{"formula": "TiN(111) covered by 2/3 ML O + 1/3 ML OH, both on the N sites that continue the bulk lattice", "case": "surface O atom (bonded to 3 Ti, and to Al of the adsorbate; level with the adsorbate-free surface's top heavy atom) beside reacted AlMe2(OiPr) (turned into C5H14AlO (with H from the slab, on O)), at a coverage of 1.08/nm²", "xc": "r2SCAN+rVV10", "remark": "an idealized termination; other products may be lower", "minimum O–Ti bond length [Å]": 2.09, "longest O–Ti bond length [Å]": 2.12, "interatomic distance of the O-Al bond (substrate to adsorbate) [Å]": 1.82}
{"formula": "bare anatase TiO2(101)", "case": "surface O atom (bonded to 3 Ti, and to Hf of the adsorbate; 0.5 Å below the adsorbate-free surface's top heavy atom) beside the adsorbed product of the step HfCl4 → HfCl3* + Cl*, coverage 0.86 per nm²", "xc": "r2SCAN+rVV10", "remark": "the product may have lower forms", "minimum O–Ti bond length [Å]": 1.98, "longest O–Ti bond length [Å]": 2.22, "interatomic distance of the O-Hf bond (substrate to adsorbate) [Å]": 2.27}